Calculated properties

RPBE on rescaled PBEsol geometries gives adsorbed atomic Cl on the (110) surface of W (space group Im-3m) (unreconstructed, with the step along [1-11], on the vicinal (5 4 -1) surface with terraces 11.6 Å wide, one Cl per 8.2 Å of step) (remark: the same calculation in r2SCAN+rVV10 missed its lab check) a binding energy to the step (from its best terrace site to its best step site, positive if it gathers at steps) of 0.71 eV, a change in the step energy per length (on moving the Cl from the terrace to the step) of -86 meV/Å, a log10 of the ratio of its best step site's occupancy to its best terrace site's (dilute Boltzmann estimate at 25 °C) of 12.1, a log10 of the ratio of its best step site's occupancy to its best terrace site's (dilute Boltzmann estimate at 200 °C) of 7.6 and a log10 of the ratio of its best step site's occupancy to its best terrace site's (dilute Boltzmann estimate at 400 °C) of 5.3.
PBEsol gives the gold impurity atom on the (100) facet of Cu (space group Fm-3m) (unreconstructed vicinal (9 -1 1) surface, steps along [011], terrace width 11.4 Å, one Au atom per 7.6 Å of step length) (remark: the same calculation in r2SCAN+rVV10 missed its lab check; the binding is too near zero to tell its sign) a binding energy to the step (from its best terrace site to its best step site, positive if it gathers at steps) of 0.03 eV, a change in the step energy per length (on moving the Au from the terrace to the step) of -4 meV/Å, a log10 of the ratio of its best step site's occupancy to its best terrace site's (dilute Boltzmann estimate at 25 °C) of 0.6, a log10 of the ratio of its best step site's occupancy to its best terrace site's (dilute Boltzmann estimate at 200 °C) of 0.4 and a log10 of the ratio of its best step site's occupancy to its best terrace site's (dilute Boltzmann estimate at 400 °C) of 0.3.
PBEsol gives the solute Si on the (111) surface of Co (space group Fm-3m) (unreconstructed, with the B step (close-packed, with a triangular microfacet), on the vicinal (332) surface with terraces 11.3 Å wide, one Si per 7.3 Å of step) (remark: the same calculation in r2SCAN+rVV10 missed its lab check) a binding energy to the step (from its best terrace site to its best step site, positive if it gathers at steps) of 0.10 eV, a change in the step energy per length (on moving the Si from the terrace to the step) of -14 meV/Å, a log10 of the ratio of its best step site's occupancy to its best terrace site's (dilute Boltzmann estimate at 25 °C) of 1.7, a log10 of the ratio of its best step site's occupancy to its best terrace site's (dilute Boltzmann estimate at 200 °C) of 1.1 and a log10 of the ratio of its best step site's occupancy to its best terrace site's (dilute Boltzmann estimate at 400 °C) of 0.8.